Task: estimate the r²SCAN+D3(BJ)-ATM result for monoclinic CuGa2LiS3Se (Cm).
Answer: formation enthalpy -0.94 eV atom⁻¹

Task: estimate the SevenNet-0 (machine-learned potential) result for tetragonal Cu2InO4 (I41/a).
Answer: B0 139 GPa